Calculated properties

Crystal, Space group, Case, Functional, Theoretical band gap [eV]
Br5ClRb2Zr, "I4mm, tetragonal", -, DFT-r2SCAN, 3.09
Ag2BeSnTe4, "Ama2, orthorhombic", -, DFT-HSE06, 0.51
MoTa7, "P4/mmm, tetragonal", (001)-plane biaxial strain: +1%, optPBE-vdW, 0.00
CuLaPdZn, "R3m, rhombohedral", "-1.5% equibiaxial strain in (0001), other strain components zero", r2SCAN+rVV10, 0.00